Computed values

Compound & Space group & System & Theory & Remark & Result \\
\hline
beta-Ga2O3 & C2/m & Re on Ga's site, charge +1, spin 3/2, on the Ga site with 6 O at a mean 2.00 Å, about Cs symmetry, nucleus: Ga with 6 O at 1.91 to 2.13 Å, 3.11 Å from the atom with the most spin, mean of 2 alike & hybrid DFT (HSE06) & the isotropic part lacks core polarization & isotropic hf interaction constant a of ⁶⁹Ga 48.0 MHz; b(⁶⁹Ga) (axial hf term, A∥ = a + 2b) 1.27 MHz \\
AlBr on aluminum-terminated D0₂₃-structured ZrAl₃(110) & - & - & detailed balance with unit sticking on RPBE//rev-vdW-DF2 & the same calculation in rev-vdW-DF2 missed its lab check on binding energies; some starts fell apart, so it may be short-lived & log10 k_des(200 °C) in s⁻¹ -0.9; log10 k_des(300 °C) in s⁻¹ 2.0; log10 k_des(400 °C) in s⁻¹ 4.0 \\